Simulation summary

We ran r²SCAN on Zn₂Al (P3̄m1, no. 164) and found that its PDOS(EF) of zinc 3d orbitals per eV per atom of Zn is 0.008 and its PDOS(EF) of aluminum 3p orbitals per eV per atom of Al is 0.21.
When C9H14O5 (P21) is calculated with r2SCAN+rVV10, the E_form is -0.43 eV atom⁻¹.
We ran r²SCAN on CaPuIrO₆ (P3̄1c, no. 163) and found that its average electron effective mass is 2.60 mₑ.
When C₁₂H₈AgF₆N₆P (P1̄, no. 2) is calculated with r2SCAN+rVV10, the C11 is 26.9 GPa, the C12 is 19.7 GPa, the C13 is 12.6 GPa, the C22 is 27.4 GPa, the C23 is 10.1 GPa and the C33 is 23.9 GPa.